DFT results

Formula, Space group, System, Theory, Surface energy [J m⁻²]
YMgCo2Ni2, Imm2, (100)-oriented surface, DFT (r2SCAN), 1.74
Ba5Ga2Bi, I4/mcm, (112)-oriented surface, DFT (r2SCAN), 0.42